First-principles data

Compound & Space group & Case & Theory & Remark & Result \\
\hline
Sc3SiSe & - & (100) film, about 15 Å thick (on the ordered crystal's own axes), with Y for the outermost Sc & HISS & - & calculated band gap 0.0 eV \\
Cu$_2$AgTaSSe$_3$ & Cm & - & PBEsol & - & one-third of the trace of the high-frequency dielectric tensor 6.606; direction-averaged n(0) 2.570 \\
Zr$_4$Si$_4$Te$_2$SeS & I4mm & - & PET-OMat-S (machine-learned potential) & - & K$_0$ 68 GPa \\
β-Ti$_3$Au & Pm$\bar{3}$n & Ni at the Ti position ($\mathrm{Ni_{Ti}}$), 1 in 24 & PBEsol & - & DOS near E$_F$ (about ±0.4 eV) 1.042 states/eV per atom \\
CaTiF$_6$ & Fm$\bar{3}$m & (001) slab, 12.3 Å film & HISS & - & calculated band gap 7.9 eV \\
Ni$_2$AuIn$_2$ & P3m1 & Ag at the Ni position ($\mathrm{Ag_{Ni}}$) (next to 6 Au, 2 In and 3 Ni), 1 in 12 & HSE06 & - & DOS near E$_F$ (about ±0.4 eV) 0.374 states/eV per atom \\
Pt$_5$P$_2$ & C2/c & - & HSE06 & - & calculated band gap 0.0 eV \\
Zr$_2$Si & I4/mmm & (100) slab, 3.9 Å film & r2SCAN+rVV10 & - & DOS near E$_F$ (about ±0.2 eV) 1.267 states/eV per atom \\
Cs$_4$Fe$_2$O$_5$ & C2/c & Mg at the Fe position ($\mathrm{Mg_{Fe}}$), 1 in 8 & HSE06 & not the ground state & calculated energy of the lowest unoccupied state relative to the highest occupied state 1.680 eV; total spin moment m$_s$ of the cell 34 μ_B; highest spin magnetic moment among all atomic sites 3.865 μ_B \\
LiTi$_3$O$_6$ & R3 & neutral Ti vacancy ($\mathrm{V_{Ti}}$) (site 3 of 3), 40-atom cell, from the pure elements & r2SCAN & - & defect formation enthalpy ΔH$_f$ 3.4 eV \\
WNi2 & P6/mmm & (10-10) surface, 7.0 Å film & PBEsol & - & DOS near E$_F$ (about ±0.2 eV) 1.012 states/eV per atom \\
Zr$_2$Ti$_5$NiSi$_8$ & Pm & - & PBEsol & - & DOS near E$_F$ (about ±0.4 eV) 0.538 states/eV per atom \\
Y3AuAl3Ge2 & P-62m & (10-10) surface, 12.1 Å film & r2SCAN & - & surface energy per unit area 1.0 J/m2 \\
Ce$_2$Pd$_2$Pb & P4/mbm & - & PBEsol & - & DOS near E$_F$ (about ±0.2 eV) 2.462 states/eV per atom \\
In4Al3As6Sb & Cm & neutral In vacancy (site 1 of 4), 42-atom cell, from the pure elements & r2SCAN+rVV10 & doubtful: it includes the strain energy of another functional's geometry & defect formation enthalpy ΔH$_f$ 3.8 eV \\
CoPdNi$_2$ & P$\bar{6}$m2 & - & SevenNet-0 (machine-learned potential) & - & mean atomic volume 12 Å³ per atom \\